## amorphous InGaZnO4 of low density (5.24 g/cm³), In atom (bonded to 5 O; 3.95 Å from the defect) at interstitial H (charge +1; as a hydroxyl; nearest metals Ga at 2.4 Å, Ga at 2.5 Å, Ga at 2.5 Å, Ga at 2.6 Å and Zn at 2.8 Å)
r2SCAN meta-GGA results
remark: such values missed their lab check, which had only other elements; a learned potential made the glass
¹¹⁵In C_Q: -199 MHz
η_Q: 0.28

## non-crystalline In–Ga–Zn oxide with [In]:[Ga]:[Zn] = 2:1:1, In atom (bonded to 6 O; 3.91 Å from the defect) at interstitial H (charge -1; as H on metal; nearest metals In at 1.8 Å, Ga at 2.6 Å, Zn at 2.7 Å, Zn at 2.7 Å and In at 2.7 Å)
LAK on r2SCAN geometries results
remark: such values missed their lab check, which had only other elements; a learned potential made the glass; usually not the lowest form at this charge; includes a lasting rearrangement of the glass
¹¹⁵In C_Q: -168 MHz

## amorphous In-Ga-O with In:Ga = 3:1, In atom (bonded to 6 O at 2.06 to 2.55 Å), quenched, defect-free, sample ID 3
r2SCAN with semicore states results
remark: such values missed their lab check, which had only other elements; a learned potential made the glass
¹¹⁵In C_Q: -345 MHz

## glassy In2O3, In atom (bonded to 6 O; 3.51 Å from the defect) at interstitial H (charge -1; as a hydroxyl; nearest metals In at 2.6 Å, In at 2.7 Å, In at 2.8 Å, In at 2.8 Å and In at 3.1 Å)
HSE06 on r2SCAN geometries results
remark: such values missed their lab check, which had only other elements; a learned potential made the glass; it may ionize in a larger cell; metals trap two of the electrons, and in HSE06 such forms are almost never as stable as charge +1; includes a lasting rearrangement of the glass
¹¹⁵In C_Q: 212 MHz

## non-crystalline In–Ga–Zn oxide with [In]:[Ga]:[Zn] = 10:1:1, In atom (bonded to 6 O; 3.61 Å from the defect) at interstitial H (charge -1; as H on metal; nearest metals In at 1.9 Å, In at 2.2 Å, In at 2.6 Å, In at 3.2 Å and In at 3.3 Å)
r2SCAN meta-GGA results
remark: such values missed their lab check, which had only other elements; a learned potential made the glass; usually not the lowest form at this charge
¹¹⁵In C_Q: 178 MHz
η_Q: 0.80